{"formula": "the reaction AlFI3* → AlFI2* + I* on Al-terminated D023-ZrAl3(110)", "xc": "rev-vdW-DF2", "Al–I distance in the transition state, breaking bond [angstrom]": 2.70, "modulus of the imaginary harmonic frequency of the transition structure on a rigid slab [cm^-1]": 66, "transition-state net Bader charge of the adsorbate [e]": -1.01, "zero-point vibrational energy correction to the forward reaction barrier [eV]": -0.02}